## ordered Cs0.5K0.5H (space group P4/mmm)
DFT-PBEsol results
remark: doubtful: the cell and its end members may not have kept one structure
energy of mixing from KH and CsH in the Fm-3m structure: 37.71 meV/atom